First-principles data

Li2Co3F8 (R-3m, no. 166), P = 2 GPa; rev-vdW-DF2 (remark: doubtful: the run may have ended in a false, metastable or unconverged electronic or spin state); maximum site-projected spin moment 2.651 μB
MnTiO2Br2 (Pmm2, no. 25), -1% (001) biaxial strain; r2SCAN meta-GGA; maximum site-projected spin moment 4.440 μB